Calculated properties

compound & symmetry & method & volume [Å³/atom] \\
\hline
Zr7TaSi8 & Cm & r²SCAN & 17.3 \\